DFT results

When a (1 1 0)-oriented surface of AgCu₇ (space group #47) is calculated with DFT (r2SCAN), the E_surf is 1.40 J m-2.

When a (1 0 1)-oriented surface of CoF₄Na₂ (space group #55) is calculated with DFT (r2SCAN), the E_surf is 0.55 J m-2.

When a (2 1 0)-oriented surface of Ba₂O₅Sc₂ (space group #55) is calculated with DFT (r2SCAN), the E_surf is 0.95 J m-2.

We ran DFT (r2SCAN) on a (1 1 0)-oriented surface of chalcopyrite cadmium germanium phosphide (space group #122) and found that its E_surf is 0.72 J m-2.

When a (1 0 0)-oriented surface of BiCs₃Te₃ (space group #15) is calculated with r2SCAN+rVV10, the E_surf is 0.20 J m-2.

When a (1 2 1)-oriented surface of Ag₂Au₃ (space group #83) is calculated with DFT (r2SCAN), the E_surf is 0.91 J m-2.

We ran DFT (r2SCAN) on a (2 0 1)-oriented surface of AlCoFe₁₄ (space group #65) and found that its E_surf is 2.58 J m-2.

We ran DFT (r2SCAN) on a (1 1 0)-oriented surface of GeHgRb₂ (space group #63) and found that its E_surf is 0.25 J m-2.

When the (312) surface of ScZr4Os5 (space group P4/m) is calculated with DFT (r2SCAN), the E_surf is 2.82 J m-2.

We ran DFT (r2SCAN) on the (12-32) surface of Sc3Ti4N7 (space group R3) and found that its E_surf is 1.45 J m-2.

We ran r2SCAN+rVV10 on a (0001)-oriented surface of BrCsNa₈ (space group #160) and found that its E_surf is 0.26 J m-2.

When a (1 0 0)-oriented surface of tolovkite (IrSSb) is calculated with DFT (r2SCAN), the E_surf is 1.25 J m-2.

We ran DFT (r2SCAN) on a (1 1 0)-oriented surface of Ba₂CsFGeO₄ (space group #140) and found that its E_surf is 0.64 J m-2.

We ran DFT (r2SCAN) on a (0 0 1)-oriented surface of Ga₂Sc (space group #74) and found that its E_surf is 1.19 J m-2.

When a (0 0 1)-oriented surface of As₃CuHf₃Si₃ (space group #129) is calculated with DFT (r2SCAN), the E_surf is 0.83 J m-2.

When a (1 1 0)-oriented surface of BeS₃Si (space group #20) is calculated with r2SCAN+rVV10, the E_surf is 0.44 J m-2.

We ran DFT (r2SCAN) on the (130) surface of SrNiH3 (space group Cmcm) and found that its E_surf is 0.68 J m-2.

We ran DFT (r2SCAN) on a (1 2 0)-oriented surface of GeKNbO₅ (space group #14) and found that its E_surf is 0.87 J m-2.

We ran DFT (r2SCAN) on a (0 1 0)-oriented surface of HfN₃ScTi (space group #44) and found that its E_surf is 1.56 J m-2.

When a (022̄1)-oriented surface of Cl₆LiV (space group #148) is calculated with r2SCAN+rVV10 (remark: perhaps lowered by a distortion), the E_surf is 0.31 J m-2.

We ran r2SCAN+rVV10 on a (2 0 1)-oriented surface of Cl₅Hg₂Tl (space group #11) and found that its E_surf is 0.26 J m-2.

When a (0001)-oriented surface of Br₂N₄SeZr₄ (space group #166) is calculated with r2SCAN+D4, the E_surf is 0.10 J m-2.

We ran DFT (r2SCAN) on a (1 0 0)-oriented surface of Sb₂Zn (space group #33) and found that its E_surf is 0.32 J m-2.

We ran DFT (r2SCAN) on a (1 1 2)-oriented surface of Ga₈PdSc₂ (space group #123) and found that its E_surf is 0.95 J m-2.